First-principles data

Formula	Case	Functional	Remark	a-axis lattice constant [Å]
zinc blende AlN with C on 4.17% of the anion sites and O on 4.17% of the anion sites	stress-free, Al48C2N44O2 cell	r2SCAN+rVV10	not checked against measurements	4.374